Calculated properties

1. B2NP (Cm): DFT-PBEsol lattice parameter a 10.73 Å, unit cell dimension b 2.874 Å, lattice parameter c 6.958 Å
2. fcc Cd(111) surface, 22.7 Å film: DFT-PBE (remark: doubtful: the k-mesh, or the interpolation on it, may be too coarse) mean density of states in a window of roughly ±0.2 eV centred on E_F 0.304 states/eV per atom
3. PtPdGeSi (Pmc21), neutral Ge vacancy, 32-atom cell: DFT (r2SCAN) average displacement of first-nearest-neighbor atoms away from the defect site -0.042 Å, maximum atomic displacement in the host lattice 0.130 Å
4. VMo3N4 (P63/mmc): MACE-MPA-0 (machine-learned potential) atomic volume 9.7 Å³ per atom